Calculated properties

1. Hf2ZrTiN4 in Cmmm: PET-OMAD-S (machine-learned potential) bulk modulus B0 246 GPa
2. ordered Al2.5In1.5PSb2Bi in Cm: PET-OMat-S (machine-learned potential) bulk modulus B0 45 GPa
3. Cd2SeTe in P3m1: PET-OMat-S (machine-learned potential) bulk modulus B0 39 GPa
4. CuVTeSe in Pmm2: MACE-MPA-0 (machine-learned potential) (remark: doubtful: it relaxed to a cell whose proportions differ from the given one's by over 8%) bulk modulus B0 46 GPa
5. KLaZr2O6 in P4/mmm: PBEsol bulk modulus B0 167 GPa
6. wurtzite HgS in P63mc: PET-OMat-S (machine-learned potential) bulk modulus B0 50 GPa; vs measured: HgS (cinnabar, P3121): bulk modulus = 19.4 GPa (diamond-anvil powder XRD)
7. MgZn5STe5 in P3m1, fixed CdZn5STe5 cell: PBEsol bulk modulus B0 48 GPa
8. CsBa2PI2 in P-6m2: LDA bulk modulus B0 26 GPa
9. Al3As3N8 in Pm: SevenNet-l3i5 (machine-learned potential) bulk modulus B0 156 GPa
10. TiSiO4 in C2221: SevenNet-0 (machine-learned potential) bulk modulus B0 15 GPa
11. MgS in F-43m: r2SCAN+D4 bulk modulus B0 62 GPa; vs measured: MgS (Fm-3m): bulk modulus = 78.9 GPa
12. HfMo2N3 in P63/mmc: SevenNet-l3i5 (machine-learned potential) bulk modulus B0 184 GPa